Relaxed structures from a DFT study of Nb on Zn's site in Zn4SeS3 (P-43m)

They can include metastable forms and reference structures, such as a clean host or a free molecule. Learned potentials proposed many of the starting structures, and made any amorphous part.

A periodic cell (NbS18Se6Zn23, charge +3), relaxed in r2SCAN:
48
Lattice="-5.4591 -5.4591 5.4591 -5.4591 5.4591 5.4591 -5.4591 0 -10.9182" pbc="T T T"
Zn -6.962 1.295 -6.777
S -8.198 -2.737 -5.45
Se -10.913 0.017 -5.459
Se -5.451 0.004 -5.453
S -8.199 2.726 -5.461
Se -10.894 -5.437 -5.441
Zn -9.514 1.386 -4.053
Nb -9.492 -4.056 -4.047
Zn -6.772 -1.321 -3.938
S -10.888 -2.75 -2.745
S -8.179 0.026 -2.721
S -2.722 -0.006 -2.717
S -10.92 2.73 -2.742
S -5.45 2.722 -2.721
Zn -12.236 1.293 -1.501
Zn -4.052 -1.377 -1.38
Zn -6.839 1.414 -1.381
Zn -6.757 -3.951 -1.312
Zn -9.394 -1.329 -1.315
Zn -9.59 3.951 -1.301
S -8.185 -2.742 0.027
Se -10.898 0.005 0.005
Se -5.468 -0.006 -0.001
S -8.165 2.733 0.008
Zn -12.216 -1.502 1.322
Zn -9.508 -4.062 1.434
Zn -6.862 -1.376 1.403
Zn -9.469 1.404 1.415
Zn -4.116 1.411 1.389
Zn -6.859 4.083 1.405
Zn -1.495 -1.476 1.476
S -5.461 -2.751 2.704
S -13.653 -0.002 2.721
S -8.177 0 2.735
S -2.753 0.001 2.714
S -10.881 2.73 2.728
S -5.477 2.744 2.739
Zn -6.957 -3.956 3.969
Zn -9.515 -1.382 4.034
Zn -4.174 -1.34 3.967
Zn -6.871 1.405 4.049
Zn -3.985 3.977 3.965
Se -10.919 -0.019 5.445
S -8.178 2.739 5.45
S -8.219 -2.742 5.458
Zn -6.955 -1.325 6.737
Zn -9.533 1.409 6.806
S -8.208 0.002 8.164

A periodic cell (NbS18Se6Zn23, charge +1, atomic moments summing to 1.5 μB), relaxed in r2SCAN with forces of up to 0.30 eV/Å left:
48
Lattice="-5.4591 -5.4591 5.4591 -5.4591 5.4591 5.4591 -5.4591 0 -10.9182" pbc="T T T"
Zn -6.909 1.366 -6.822
S -8.122 -2.657 -5.526
Se -5.443 0.008 -5.47
S -8.196 2.728 -5.457
Zn -9.512 1.388 -4.063
Nb -9.493 -4.041 -4.042
Zn -6.807 -1.352 -4.023
S -10.979 -2.661 -2.668
S -8.184 0.007 -2.727
S -2.729 -0.011 -2.732
S -10.907 2.728 -2.745
S -5.441 2.712 -2.725
Zn -12.276 1.372 -1.454
Zn -6.803 -4.038 -1.352
Zn -4.061 -1.394 -1.392
Zn -9.483 -1.35 -1.351
Zn -6.851 1.403 -1.394
Zn -9.537 4 -1.355
S -8.183 -2.732 0
Se -10.926 0.013 0.013
Se -5.462 -0.002 -0.002
S -8.18 2.717 0.01
Zn -9.504 -4.063 1.401
Zn -12.264 -1.465 1.375
Zn -6.86 -1.389 1.397
Zn -9.509 1.4 1.41
Zn -4.078 1.406 1.387
Zn -6.857 4.056 1.402
S -5.463 -2.727 2.724
S -8.187 -0.002 2.729
S -2.73 0.008 2.708
S -10.911 2.729 2.732
S -5.465 2.723 2.729
S -13.579 -0.07 2.789
Zn -6.898 -4.027 4.019
Zn -4.1 -1.35 4.009
Zn -4.046 4.021 4.027
Zn -9.513 -1.396 4.051
Zn -6.869 1.402 4.056
Se -5.505 5.42 5.41
S -8.196 -2.733 5.455
Se -10.905 -0.018 5.469
Se -5.463 0.007 5.458
S -8.194 2.727 5.457
Zn -6.913 -1.356 6.819
Zn -9.529 1.406 6.853
Zn -6.89 4.025 6.875
S -8.206 0.005 8.191

A periodic cell (NbS18Se6Zn23, charge -1, atomic moments summing to 1.5 μB), relaxed in r2SCAN with forces of up to 0.24 eV/Å left:
48
Lattice="-5.4591 -5.4591 5.4591 -5.4591 5.4591 5.4591 -5.4591 0 -10.9182" pbc="T T T"
Se -5.467 0.015 -10.875
Zn -6.87 -1.406 -9.5
Zn -9.531 -1.41 -6.844
Zn -6.946 1.345 -6.828
S -8.055 -2.659 -5.499
Se -5.372 0.054 -5.516
S -8.228 2.709 -5.471
Se -10.928 0.001 -5.439
Zn -6.75 -1.32 -4.057
Zn -9.526 1.41 -4.029
Nb -9.344 -3.915 -3.79
S -8.115 0.081 -2.764
S -11.181 -2.651 -2.686
S -2.719 -0.031 -2.688
S -10.954 2.705 -2.714
S -5.44 2.708 -2.702
Zn -9.04 -1.904 -1.868
Zn -7.282 -3.675 -1.789
Zn -4.039 -1.419 -1.359
Zn -12.255 1.282 -1.381
Zn -6.845 1.424 -1.362
Zn -9.515 3.944 -1.364
Se -10.788 -0.112 -0.11
Se -5.458 -0.014 0.029
S -8.169 2.705 0.055
S -8.142 -2.674 0.238
Zn -12.181 -1.48 1.272
Zn -6.818 4.135 1.349
Zn -9.555 1.329 1.37
Zn -4.086 1.415 1.407
Zn -9.473 -4.053 1.464
Zn -6.831 -1.352 1.533
S -2.773 -0.024 2.73
S -10.827 2.769 2.694
S -5.481 2.755 2.727
S -5.455 -2.749 2.804
S -13.535 -0.274 2.755
S -8.197 0.038 2.797
Zn -6.897 -4.07 4.094
Zn -9.616 -1.318 4.099
Zn -6.866 1.436 4.082
Zn -4.094 4.066 4.073
S -8.265 -2.712 5.436
Se -11.05 0.136 5.355
S -8.194 2.718 5.51
Zn -6.997 -1.34 6.81
Zn -9.622 1.375 6.825
S -8.265 0.03 8.192

A periodic cell (NbS18Se6Zn23, charge -1, atomic moments summing to 2.6 μB), relaxed in r2SCAN:
48
Lattice="-5.4591 -5.4591 5.4591 -5.4591 5.4591 5.4591 -5.4591 0 -10.9182" pbc="T T T"
Zn -9.51 -1.445 -6.834
Zn -6.963 1.341 -6.839
S -8.106 -2.728 -5.503
Se -5.407 0.007 -5.518
S -8.238 2.714 -5.461
Se -10.861 -5.367 -5.35
Zn -6.831 -1.401 -4.091
Zn -12.289 4.08 -4.086
Zn -9.529 1.4 -4.05
Nb -9.407 -3.778 -3.619
S -8.137 0.035 -2.77
S -2.693 -0.028 -2.722
S -10.924 2.716 -2.742
S -5.399 2.667 -2.748
S -11.292 -2.536 -2.611
Zn -9.4 -1.563 -1.573
Zn -6.985 -3.984 -1.55
Zn -4.038 -1.414 -1.407
Zn -12.276 1.358 -1.395
Zn -6.838 1.404 -1.405
Zn -9.476 3.997 -1.426
Zn -15.028 -1.341 -1.343
Se -10.821 -0.064 -0.075
Se -5.453 -0.018 0.002
S -8.161 2.703 0.018
S -8.149 -2.73 0.06
Zn -12.206 -1.496 1.301
Zn -9.461 -4.1 1.394
Zn -6.861 -1.385 1.442
Zn -9.527 1.365 1.371
Zn -4.068 1.404 1.403
Zn -6.818 4.075 1.366
S -13.49 -0.222 2.717
S -8.188 0.018 2.749
S -2.771 -0.041 2.712
S -10.874 2.741 2.699
S -5.451 2.744 2.735
S -5.487 -2.728 2.76
Zn -9.566 -1.377 4.041
Zn -6.841 -4.098 4.112
Zn -6.844 1.41 4.067
S -8.247 -2.733 5.419
Se -10.955 0.062 5.406
Se -5.47 -0.022 5.468
S -8.182 2.729 5.468
Zn -7.044 -1.311 6.8
Zn -9.576 1.43 6.846
S -8.276 0.069 8.204

A periodic cell (NbS18Se6Zn23, charge -3, atomic moments summing to 1.4 μB), relaxed in r2SCAN:
48
Lattice="-5.4591 -5.4591 5.4591 -5.4591 5.4591 5.4591 -5.4591 0 -10.9182" pbc="T T T"
Zn -9.453 -1.434 -6.904
Zn -6.844 1.311 -6.816
S -8.093 -2.777 -5.711
Se -10.871 -0.021 -5.468
S -8.211 2.712 -5.517
Se -10.818 -5.349 -5.37
Se -5.51 -0.092 -5.395
Zn -4.07 1.311 -4.068
Zn -9.486 1.445 -4.053
Zn -12.24 4.11 -4.08
Nb -9.331 -3.752 -3.674
Zn -7.356 -1.877 -3.655
S -10.896 2.741 -2.76
S -11.288 -2.57 -2.681
S -2.685 -0.021 -2.689
S -8.142 0.179 -2.702
Zn -7.411 -3.703 -1.757
Zn -9.211 -1.833 -1.716
Zn -12.205 1.304 -1.454
Zn -4.013 -1.416 -1.373
Zn -14.975 -1.321 -1.374
Zn -6.84 1.496 -1.372
Zn -9.517 4.086 -1.375
Se -10.766 -0.112 -0.121
Se -5.454 0.004 0.017
S -8.178 2.744 0.062
S -8.14 -2.7 0.29
Zn -12.193 -1.48 1.268
Zn -9.567 1.365 1.373
Zn -4.05 1.425 1.393
Zn -6.805 4.119 1.364
Zn -6.832 -1.34 1.53
S -10.851 -2.758 2.729
S -13.513 -0.282 2.683
S -2.73 0.007 2.678
S -5.435 2.763 2.733
S -5.445 -2.728 2.753
S -8.173 0.066 2.795
S -10.786 2.717 2.781
Zn -6.812 -4.092 4.089
Zn -9.599 -1.316 4.058
Zn -6.812 1.434 4.094
S -8.253 -2.731 5.365
Se -11.025 0.11 5.368
S -8.145 2.744 5.509
Zn -7.007 -1.355 6.742
Zn -9.595 1.392 6.803
S -8.245 0.043 8.13

A periodic cell (NbS18Se6Zn23, charge -3, atomic moments summing to 2.5 μB), relaxed in r2SCAN with forces of up to 0.25 eV/Å left:
48
Lattice="-5.4591 -5.4591 5.4591 -5.4591 5.4591 5.4591 -5.4591 0 -10.9182" pbc="T T T"
Zn -6.808 -1.344 -9.512
Zn -6.876 1.307 -6.766
S -8.068 -2.684 -5.752
S -8.22 2.74 -5.481
Se -10.878 -5.396 -5.424
Se -10.896 -0.015 -5.443
Se -5.536 -0.105 -5.347
Zn -4.08 1.321 -4.067
Zn -9.503 1.461 -4.055
Nb -9.274 -3.791 -3.81
Zn -7.272 -1.817 -3.706
S -10.92 2.729 -2.752
S -2.677 -0.001 -2.701
S -8.147 0.193 -2.706
S -11.229 -2.679 -2.635
Zn -7.301 -3.698 -1.831
Zn -9.196 -1.792 -1.812
Zn -3.985 -1.392 -1.373
Zn -14.985 -1.342 -1.379
Zn -12.227 1.303 -1.426
Zn -6.826 1.498 -1.373
Zn -9.569 4.034 -1.321
Se -10.797 -0.109 -0.095
Se -5.448 0 0.007
S -8.161 2.718 0.079
S -8.183 -2.729 0.176
Zn -12.235 -1.429 1.331
Zn -6.865 -1.375 1.448
Zn -9.539 1.337 1.364
Zn -4.056 1.436 1.387
Zn -6.803 4.111 1.366
S -10.843 -2.74 2.74
S -5.465 -2.715 2.725
S -2.75 0.031 2.683
S -5.45 2.752 2.735
S -13.561 -0.302 2.805
S -8.16 0.028 2.774
S -10.732 2.726 2.763
Zn -4.045 -1.389 4.003
Zn -6.828 -4.053 4.09
Zn -9.57 -1.325 4.082
Zn -6.827 1.418 4.092
S -8.227 -2.704 5.416
Se -11.009 0.096 5.372
S -8.15 2.74 5.507
Zn -6.942 -1.38 6.85
Zn -9.591 1.387 6.808
S -8.247 0.04 8.148

A periodic cell (NbS18Se6Zn23, charge -2, atomic moments summing to 2 μB), relaxed in r2SCAN:
48
Lattice="-5.4591 -5.4591 5.4591 -5.4591 5.4591 5.4591 -5.4591 0 -10.9182" pbc="T T T"
Zn -6.936 1.371 -6.877
Zn -9.491 -1.43 -6.785
S -8.099 -2.715 -5.469
Se -5.362 0.05 -5.549
S -8.234 2.698 -5.486
Se -10.899 -5.424 -5.373
Se -10.934 -0.001 -5.426
Zn -6.779 -1.355 -4.112
Zn -12.309 4.054 -4.056
Zn -9.523 1.418 -4.028
Nb -9.41 -3.905 -3.666
S -8.097 0.082 -2.783
S -11.277 -2.564 -2.699
S -2.696 -0.047 -2.689
S -10.944 2.705 -2.712
S -5.398 2.671 -2.721
Zn -7.349 -3.646 -1.857
Zn -9.1 -1.869 -1.844
Zn -4.043 -1.424 -1.372
Zn -6.835 1.423 -1.379
Zn -9.455 3.977 -1.42
Zn -12.269 1.327 -1.329
Se -10.76 -0.125 -0.136
Se -5.466 -0.026 0.035
S -8.165 2.695 0.051
S -8.112 -2.676 0.258
Zn -12.156 -1.508 1.249
Zn -6.801 4.11 1.348
Zn -9.439 -4.08 1.439
Zn -9.565 1.33 1.363
Zn -4.07 1.404 1.403
Zn -6.84 -1.357 1.569
S -13.463 -0.321 2.697
S -2.775 -0.039 2.722
S -5.461 2.739 2.733
S -10.833 2.774 2.682
S -5.449 -2.731 2.83
S -8.207 0.052 2.809
Zn -6.86 -4.089 4.121
Zn -9.624 -1.335 4.091
Zn -6.855 1.435 4.097
Zn -4.1 4.094 4.098
S -8.267 -2.721 5.421
Se -11.049 0.126 5.357
S -8.204 2.716 5.512
Zn -7.064 -1.304 6.813
Zn -9.643 1.383 6.835
S -8.29 0.082 8.217

A periodic cell (NbS18Se6Zn23, atomic moments summing to 2 μB), relaxed in r2SCAN:
48
Lattice="-5.4591 -5.4591 5.4591 -5.4591 5.4591 5.4591 -5.4591 0 -10.9182" pbc="T T T"
Zn -6.937 1.339 -6.791
S -8.133 -2.737 -5.52
Se -10.9 -0.022 -5.472
Se -5.432 -0.016 -5.476
S -8.219 2.717 -5.431
Zn -6.837 -1.415 -4.083
Zn -9.522 1.379 -4.047
Nb -9.654 -3.847 -3.87
S -10.898 2.73 -2.751
S -5.451 -2.726 -2.723
S -8.175 -0.023 -2.738
S -2.711 -0.016 -2.743
S -5.432 2.701 -2.742
S -11.167 -2.521 -2.511
Zn -6.843 -4.086 -1.417
Zn -4.041 -1.405 -1.408
Zn -12.285 1.39 -1.443
Zn -6.848 1.391 -1.411
Zn -9.486 4.041 -1.416
Zn -9.49 -1.347 -1.333
S -8.168 -2.746 -0.01
Se -16.334 -0.008 -0.018
Se -10.918 0.031 0.031
Se -5.447 -0.01 -0.013
S -8.171 2.715 -0.002
Zn -9.499 -4.075 1.389
Zn -12.294 -1.435 1.387
Zn -6.849 -1.402 1.391
Zn -9.51 1.415 1.413
Zn -4.051 1.39 1.388
Zn -6.839 4.048 1.388
S -5.467 -2.732 2.722
S -13.605 -0.044 2.713
S -8.179 -0.004 2.722
S -2.723 -0.017 2.706
S -5.447 2.71 2.714
Zn -9.508 -1.413 4.041
Zn -4.038 -1.421 4.036
Zn -4.045 4.04 4.042
Zn -6.844 -4.083 4.051
Zn -6.846 1.391 4.054
S -8.184 -2.747 5.44
Se -10.902 -0.013 5.447
S -8.176 2.723 5.448
Zn -6.943 -1.331 6.81
Zn -9.535 1.418 6.841
Zn -6.832 4.059 6.832
S -8.225 0.036 8.18

A periodic cell (NbS18Se6Zn23, charge +2, atomic moments summing to 0.8 μB), relaxed in r2SCAN with forces of up to 0.23 eV/Å left:
48
Lattice="-5.4591 -5.4591 5.4591 -5.4591 5.4591 5.4591 -5.4591 0 -10.9182" pbc="T T T"
Zn -6.926 1.337 -6.807
S -8.174 -2.678 -5.47
Se -10.915 0.015 -5.459
Se -5.441 0.012 -5.47
S -8.192 2.727 -5.468
Se -10.92 5.421 -5.449
Zn -9.511 1.39 -4.059
Nb -9.475 -4.05 -4.028
Zn -6.797 -1.327 -3.996
S -10.921 -2.68 -2.73
S -8.182 0.021 -2.722
S -2.721 -0.012 -2.716
S -10.918 2.727 -2.734
S -5.437 2.716 -2.721
Zn -12.262 1.329 -1.476
Zn -4.069 -1.384 -1.383
Zn -6.839 1.409 -1.386
Zn -6.778 -3.984 -1.322
Zn -9.455 -1.333 -1.341
Zn -9.562 3.971 -1.324
S -8.192 -2.731 0.009
Se -10.924 0.007 0.009
Se -5.469 -0.003 0.005
S -8.175 2.717 0.013
Zn -12.235 -1.495 1.345
Zn -9.5 -4.066 1.419
Zn -1.469 -1.458 1.448
Zn -6.862 -1.385 1.403
Zn -9.502 1.397 1.411
Zn -4.097 1.407 1.387
Zn -6.86 4.065 1.404
S -5.46 -2.742 2.717
S -13.62 -0.067 2.743
S -8.18 0.006 2.729
S -2.738 0.01 2.715
S -10.908 2.734 2.724
S -5.47 2.733 2.732
Zn -6.919 -3.997 4
Zn -9.501 -1.389 4.041
Zn -4.133 -1.342 3.989
Zn -4.02 4.006 3.997
Zn -6.866 1.407 4.056
Se -10.917 -0.026 5.449
S -8.191 2.734 5.449
S -8.201 -2.742 5.459
Zn -6.927 -1.342 6.78
Zn -9.537 1.408 6.818
S -8.211 0.007 8.173

A periodic cell (NbS18Se6Zn23, charge -2, atomic moments summing to 2 μB), relaxed in r2SCAN with forces of up to 0.23 eV/Å left:
48
Lattice="-5.4591 -5.4591 5.4591 -5.4591 5.4591 5.4591 -5.4591 0 -10.9182" pbc="T T T"
S -8.196 -0.035 -8.17
Zn -9.464 -1.458 -6.834
Zn -6.898 1.274 -6.739
S -8.028 -2.782 -5.605
Se -10.865 -5.424 -5.363
Se -5.467 -0.1 -5.366
Se -10.873 -0.049 -5.412
S -8.197 2.703 -5.429
Zn -4.028 1.306 -4.006
Zn -9.495 1.422 -4.011
Zn -12.267 4.064 -4.025
Zn -7.054 -1.647 -3.814
Nb -9.374 -3.777 -3.706
S -2.674 -0.053 -2.651
S -8.107 0.148 -2.688
S -10.887 2.72 -2.704
S -11.261 -2.611 -2.543
Zn -7.318 -3.635 -1.824
Zn -9.13 -1.79 -1.724
Zn -12.168 1.264 -1.404
Zn -14.955 -1.369 -1.329
Zn -3.996 -1.433 -1.329
Zn -6.787 1.463 -1.335
Zn -9.474 4.027 -1.334
Se -10.732 -0.128 -0.07
Se -5.435 -0.031 0.056
S -8.129 2.712 0.087
S -8.127 -2.755 0.255
Zn -12.159 -1.476 1.336
Zn -9.49 1.314 1.398
Zn -4.046 1.398 1.443
Zn -6.771 4.101 1.405
Zn -6.819 -1.405 1.532
S -13.505 -0.252 2.741
S -10.823 -2.77 2.773
S -5.429 -2.765 2.803
S -8.135 0.007 2.823
S -10.75 2.701 2.766
S -5.42 2.739 2.779
Zn -6.831 -4.105 4.129
Zn -9.564 -1.343 4.124
Zn -6.804 1.404 4.119
Se -10.995 0.082 5.403
S -8.22 -2.743 5.456
S -8.136 2.706 5.534
Zn -6.967 -1.377 6.843
Zn -9.574 1.356 6.841
S -8.226 0.023 8.197

A periodic cell (NbS18Se6Zn23, charge -2, atomic moments summing to 2 μB), relaxed in r2SCAN:
48
Lattice="-5.4591 -5.4591 5.4591 -5.4591 5.4591 5.4591 -5.4591 0 -10.9182" pbc="T T T"
Zn -6.825 -1.368 -9.51
Zn -6.925 1.268 -6.723
S -8.02 -2.71 -5.766
S -8.239 2.725 -5.457
Se -10.873 -5.393 -5.402
Se -10.901 -0.069 -5.421
Se -5.573 -0.139 -5.323
Zn -4.13 1.31 -4.057
Zn -9.518 1.429 -4.044
Nb -9.289 -3.743 -3.891
Zn -7.223 -1.787 -3.704
S -2.728 -0.02 -2.699
S -8.167 0.174 -2.686
S -10.925 2.718 -2.749
S -11.196 -2.762 -2.599
Zn -7.259 -3.753 -1.785
Zn -9.144 -1.831 -1.817
Zn -12.2 1.238 -1.469
Zn -4.009 -1.427 -1.357
Zn -6.842 1.49 -1.36
Zn -9.594 4.021 -1.3
Se -10.81 -0.14 -0.084
Se -5.475 -0.025 0.004
S -8.186 2.716 0.075
S -8.205 -2.771 0.163
Zn -12.272 -1.411 1.35
Zn -6.873 -1.415 1.442
Zn -9.538 1.302 1.36
Zn -4.09 1.4 1.397
Zn -6.835 4.097 1.387
S -5.477 -2.771 2.726
S -10.887 -2.731 2.74
S -2.767 -0.006 2.704
S -5.476 2.719 2.75
S -13.672 -0.219 2.765
S -8.174 -0.017 2.777
S -10.756 2.683 2.766
Zn -4.076 -1.428 3.992
Zn -6.862 -4.098 4.083
Zn -9.585 -1.354 4.103
Zn -6.849 1.37 4.103
Zn -4.095 4.08 4.091
S -8.238 -2.75 5.43
Se -11.033 0.071 5.38
S -8.159 2.703 5.518
Zn -9.583 1.336 6.809
Zn -6.941 -1.453 6.862
S -8.24 -0.029 8.156

A periodic cell (NbS18Se6Zn23, charge -1, atomic moments summing to 1.5 μB), relaxed in r2SCAN with forces of up to 0.23 eV/Å left:
48
Lattice="-5.4591 -5.4591 5.4591 -5.4591 5.4591 5.4591 -5.4591 0 -10.9182" pbc="T T T"
Zn -6.847 -1.377 -9.511
Zn -6.887 1.293 -6.751
S -8.087 -2.693 -5.665
S -8.202 2.745 -5.484
Se -10.892 -5.41 -5.425
Se -10.904 -0.006 -5.449
Se -5.541 -0.096 -5.346
Zn -4.094 1.329 -4.055
Zn -9.506 1.45 -4.058
Nb -9.297 -3.853 -3.849
Zn -7.208 -1.771 -3.673
S -11.125 -2.687 -2.659
S -2.7 0.005 -2.702
S -8.155 0.172 -2.707
S -10.924 2.738 -2.737
Zn -7.217 -3.694 -1.76
Zn -9.15 -1.758 -1.754
Zn -12.215 1.278 -1.454
Zn -3.997 -1.384 -1.365
Zn -6.823 1.492 -1.371
Zn -9.592 4.011 -1.281
Se -10.806 -0.097 -0.094
Se -5.46 0.003 0
S -8.166 2.736 0.056
S -8.19 -2.733 0.166
Zn -12.21 -1.445 1.314
Zn -6.852 -1.372 1.443
Zn -9.52 1.334 1.359
Zn -4.078 1.42 1.393
Zn -6.813 4.139 1.364
S -10.869 -2.721 2.736
S -5.455 -2.728 2.728
S -2.743 0.019 2.708
S -10.737 2.728 2.746
S -5.458 2.762 2.726
S -13.586 -0.218 2.791
S -8.16 0.018 2.763
Zn -4.087 -1.368 3.991
Zn -6.859 -4.043 4.061
Zn -9.569 -1.315 4.087
Zn -6.844 1.423 4.064
S -8.231 -2.718 5.426
Se -11.007 0.112 5.369
S -8.152 2.732 5.492
Zn -6.95 -1.374 6.803
Zn -9.576 1.381 6.797
S -8.227 0.011 8.15
Zn -9.529 -1.369 9.519

A periodic cell (NbS18Se6Zn23, charge -1, atomic moments summing to 1.4 μB), relaxed in r2SCAN with forces of up to 0.12 eV/Å left:
48
Lattice="-5.4591 -5.4591 5.4591 -5.4591 5.4591 5.4591 -5.4591 0 -10.9182" pbc="T T T"
Zn -6.868 -1.378 -9.505
Zn -6.929 1.354 -6.824
S -8.1 -2.674 -5.525
Se -5.431 0.02 -5.47
S -8.228 2.726 -5.474
Se -10.918 -5.418 -5.42
Se -10.935 0.007 -5.44
Zn -6.842 -1.4 -3.997
Zn -9.525 1.417 -4.041
Nb -9.352 -3.922 -3.805
S -11.153 -2.665 -2.685
S -2.726 -0.003 -2.703
S -8.139 0.103 -2.74
S -10.956 2.718 -2.728
Zn -8.913 -1.998 -1.962
Zn -7.135 -3.826 -1.648
Zn -4.029 -1.396 -1.365
Zn -12.25 1.301 -1.377
Zn -6.855 1.448 -1.366
Zn -9.555 3.966 -1.343
Se -10.796 -0.096 -0.104
Se -5.468 -0.004 0.017
S -8.181 2.721 0.059
S -8.162 -2.688 0.2
Zn -12.195 -1.447 1.274
Zn -9.513 -4.054 1.44
Zn -9.566 1.338 1.366
Zn -4.09 1.418 1.398
Zn -6.837 4.126 1.374
Zn -6.844 -1.358 1.493
S -10.905 -2.729 2.748
S -2.776 -0.006 2.723
S -10.817 2.761 2.722
S -5.476 2.754 2.73
S -5.458 -2.736 2.781
S -13.567 -0.252 2.768
S -8.194 0.039 2.778
Zn -6.894 -4.056 4.085
Zn -4.086 -1.389 4.064
Zn -9.591 -1.324 4.074
Zn -6.871 1.438 4.078
Zn -4.093 4.082 4.073
S -8.257 -2.709 5.433
Se -11.021 0.113 5.38
S -8.193 2.732 5.508
Zn -6.972 -1.362 6.825
Zn -9.59 1.384 6.839
S -8.245 0.028 8.193

A periodic cell (NbS18Se6Zn23, charge -2, atomic moments summing to 2 μB), relaxed in r2SCAN:
48
Lattice="-5.4591 -5.4591 5.4591 -5.4591 5.4591 5.4591 -5.4591 0 -10.9182" pbc="T T T"
Zn -9.491 -1.436 -6.837
Zn -6.921 1.313 -6.808
S -8.086 -2.76 -5.576
S -8.222 2.72 -5.48
Se -10.879 -5.399 -5.385
Se -10.908 -0.022 -5.433
Se -5.463 -0.049 -5.439
Zn -12.291 4.074 -4.07
Zn -4.043 1.343 -4.041
Zn -9.512 1.441 -4.048
Zn -6.982 -1.55 -3.93
Nb -9.418 -3.8 -3.713
S -2.698 -0.033 -2.697
S -8.12 0.143 -2.746
S -10.921 2.726 -2.736
S -11.282 -2.581 -2.614
Zn -7.35 -3.632 -1.87
Zn -9.123 -1.811 -1.803
Zn -14.996 -1.352 -1.371
Zn -4.015 -1.414 -1.363
Zn -12.224 1.306 -1.403
Zn -6.818 1.472 -1.381
Zn -9.493 4.029 -1.387
Se -10.762 -0.115 -0.123
Se -5.46 -0.016 0.02
S -8.164 2.721 0.047
S -8.142 -2.722 0.225
Zn -12.184 -1.461 1.283
Zn -9.541 1.335 1.355
Zn -4.068 1.409 1.404
Zn -6.799 4.114 1.354
Zn -6.848 -1.376 1.51
S -10.849 -2.75 2.736
S -13.53 -0.254 2.691
S -2.763 -0.031 2.711
S -10.791 2.735 2.726
S -5.452 2.747 2.737
S -5.455 -2.735 2.787
S -8.177 0.04 2.789
Zn -6.853 -4.09 4.102
Zn -9.587 -1.323 4.096
Zn -6.835 1.423 4.093
S -8.245 -2.729 5.421
Se -11.032 0.112 5.36
S -8.18 2.714 5.51
Zn -7.017 -1.344 6.814
Zn -9.622 1.375 6.823
S -8.262 0.058 8.184

A periodic cell (NbS18Se6Zn23, charge -2, atomic moments summing to 2 μB), relaxed in r2SCAN:
48
Lattice="-5.4591 -5.4591 5.4591 -5.4591 5.4591 5.4591 -5.4591 0 -10.9182" pbc="T T T"
Zn -6.821 -1.358 -9.531
Zn -6.91 1.275 -6.746
S -8.062 -2.774 -5.68
S -8.215 2.742 -5.477
Se -10.866 -5.37 -5.397
Se -5.534 -0.116 -5.361
Se -10.881 -0.031 -5.442
Zn -4.098 1.318 -4.07
Zn -9.501 1.459 -4.055
Nb -9.379 -3.734 -3.774
Zn -7.25 -1.794 -3.695
S -10.904 2.75 -2.757
S -2.697 -0.01 -2.714
S -8.139 0.188 -2.715
S -11.258 -2.634 -2.579
Zn -7.29 -3.685 -1.806
Zn -9.183 -1.75 -1.747
Zn -12.185 1.294 -1.46
Zn -3.996 -1.398 -1.371
Zn -14.986 -1.339 -1.377
Zn -6.816 1.499 -1.378
Zn -9.537 4.068 -1.347
Se -10.772 -0.105 -0.103
Se -5.455 -0.005 0.004
S -8.162 2.746 0.046
S -8.173 -2.74 0.184
Zn -12.214 -1.425 1.315
Zn -9.526 1.353 1.354
Zn -4.062 1.413 1.399
Zn -6.797 4.12 1.362
Zn -6.85 -1.383 1.464
S -10.85 -2.728 2.728
S -5.454 -2.738 2.739
S -13.583 -0.203 2.708
S -2.753 -0.009 2.707
S -5.442 2.753 2.736
S -8.159 0.029 2.767
S -10.756 2.721 2.753
Zn -4.033 -1.437 4.033
Zn -6.846 -4.077 4.072
Zn -9.567 -1.32 4.084
Zn -6.819 1.411 4.079
S -8.229 -2.73 5.414
Se -11.014 0.105 5.36
S -8.149 2.724 5.496
Zn -6.966 -1.38 6.81
Zn -9.585 1.375 6.801
S -8.231 0.031 8.15
